Task: estimate the BEEF-vdW result for BaScHg<sub>2</sub>Al<sub>2</sub> in P-3m1, No. 164.
Answer: volume 26 Å³/atom